Calculated properties

In3AlAs4 in P-43m, Rh on In's site, an ordered alloy, in the growth that favours it most, with chemical potentials relative to the elements of -1.31 eV for Rh and -0.5 eV for In | r2SCAN+rVV10 with HSE06 band edges (remark: the defect may not keep this charge in a larger cell; not checked against measurements) | defect formation energy ΔH_D,q (q = +3, E_F = E_V) 2.96 eV | defect formation energy ΔH_D,q (q = -2, E_F = E_V) 5.10 eV
HfZrO4 in P-1, Pd on Hf's site, an ordered alloy, with the pure elements as reservoirs | HSE06 hybrid DFT (remark: a hybrid suits this metal reservoir poorly; not checked against measurements) | defect formation energy ΔH_D,q (q = -4, E_F = E_V) 25.26 eV
cubic lanthanum oxide in Ia-3, hydrogen atom occupying an oxygen lattice site (H_O), in the growth that favours it most, with chemical potentials relative to the elements of -1.09 eV for H and -6.12 eV for O | r2SCAN with HSE06 band edges (remark: not checked against measurements) | defect formation energy ΔH_D,q (q = +1, E_F = E_V) -3.78 eV | defect formation energy with E_F halfway between the VBM and CBM -1.32 eV